Simulation summary

Calculations on B₄PAsSb₂ (space group Amm2, #38) with BLYP yield a calculated Eg^dir of 0.938 eV.
Calculations on t-hafnium oxide (+1.5% shear strain between [001] and [110]) with DFT-LDA yield a calculated bandgap of 4.48 eV. In the lab, unstrained HfO2 (phase not stated) shows a band gap of 5.68 eV (approximate value).
With DFT (r2SCAN), we obtain for BaTaO3 (space group Pm-3m) a V/N of 13.7 A^3/atom.
Calculations on SrPbSSe (space group R3m) with DFT (r2SCAN) yield a reciprocal of the direction-averaged inverse hole effective mass of 0.392 m_e, a G_Hill of 29.68 GPa, a Young's modulus E in the Hill approximation of 74.62 GPa, a stiffness matrix element C11 of 87.36 GPa and a stiffness matrix element C12 of 27.31 GPa.
Calculations on C₁₄H₈Se₂ (space group P2₁/c, #14) with r2SCAN+D3(BJ) yield an average Se-site bond length (2 nearest neighbors) of 1.882 Å.
Calculations on ordered LiHf₀.₅Zr₁.₅N₃ (space group Cm, #8) (at 2 GPa) with hybrid DFT (HSE06) yield a longest N bond length in the first coordination shell of 2.401 Å and a volumetric strain of -1.446 %.
With DFT (PBEsol), we obtain for Ni₂CuIn (space group Fm3̄m, #225) a lowest Γ-point phonon frequency excluding acoustic modes (imaginary reported as negative) of 165.9 cm⁻¹.
Calculations on TiRuO3 (space group R3c) with MACE-MPA-0 (machine-learned potential) (remark: without LO-TO splitting) yield a maximum zone-center phonon frequency (no LO-TO splitting) of 537 cm⁻¹.